Simulation summary

[MS1] In3AlP2Sb2 (space group Fmm2), neutral Al interstitial, 32-atom cell, from the pure elements (remark: doubtful: it includes the strain energy of another functional's geometry): ΔEf = 2.1 eV
[DFT (r2SCAN)] CuAuMg4 (space group I422, #97), substitutional Mn on the Cu site, on 1 of 4 sublattice sites: length of lattice vector a = 6.527 angstrom, lattice parameter c = 5.403 angstrom, average distance from the dopant site to its 10 nearest neighbors = 2.811 angstrom, ΔV/V (per-atom volumes) = 1.734 %
[hybrid DFT (HSE06)] Hg3S2Te (space group Cc), (010) surface, 19.4 Å film: calculated Eg = 0.7 eV
[DFT (r2SCAN)] Ge5Si2C (space group Cmm2, #35), neutral Ge self-interstitial, 32-atom supercell, elemental reference states: ΔEf = 2.5 eV
[PET-OMat-S (machine-learned potential)] PdPtF5 (space group C2/c, #15), neutral antisite Pt on the Pd sublattice, 28-atom supercell, elemental reference states: ΔEf = 0.7 eV
[LDA+U] V2SiO5 (space group I41/amd, #141), substitutional Cd on the vanadium site, on 1 of 8 sublattice sites: cell spin magnetic moment = 13 μB, largest atomic spin magnetic moment = 1.990 μB
[DFT (r2SCAN)] BiSc4AsSe2 (space group P2/m, #10), neutral missing Sc atom (next to 1 As, 2 Bi and 3 Se), 32-atom supercell, elemental reference states: ΔEf = 1.4 eV
[DFT (PBEsol)] SnGa2Pt7(100) surface (space group I4/mmm, #139), slab thickness = 8.1 Å: density of states within about 0.2 eV of the Fermi energy = 0.520 states/eV per atom
[SCAN+rVV10] GaTlK2F6 (space group R-3, #148), substitutional Br on the F site, on 1 of 18 sublattice sites (remark: doubtful: it includes the strain energy of another functional's geometry): substitution energy = 2.2 eV
[r2SCAN+rVV10] PtSnTiS6 (space group R3, #146), 2D form, 1-layer slab (remark: doubtful: it includes the strain energy of another functional's geometry): formation energy = -0.8 eV per atom
[DFT (LDA)] In2Ir (space group Fm-3m, #225): density of states within about 0.4 eV of the Fermi energy = 0.469 states/eV per atom, modulus of rigidity (Hill average) = 33.20 GPa, E_Hill = 91.89 GPa, elastic tensor component C11 = 174.9 GPa, elastic tensor component C12 = 110.4 GPa, elastic tensor component C44 = 33.83 GPa
[DFT (r2SCAN)] Pd3PtLa4 (space group Pmm2, #25): θD from elastic constants = 165.9 K
[hybrid DFT (HSE06)] ordered Cd0.75Zn0.25S(11-20) surface (space group R3m, #160), slab thickness = 4.0 Å: ionization potential (IP) = 6.7 eV
[PET-OMat-S (machine-learned potential)] β-PbO2 (space group P42/mnm), Al substituting for Pb, 1 in 8: substitution energy = -3.2 eV
[v2-sregTM] ordered MgIn0.5Ga0.5 (space group P4/mmm, #123), substitutional Zn on the In site, 8.33% Zn doping (remark: doubtful): density of states within about 0.4 eV of the Fermi energy = 0.353 states/eV per atom
[OFR2] CrRh3 (space group Pm-3m): calculated Eg = 0.0 eV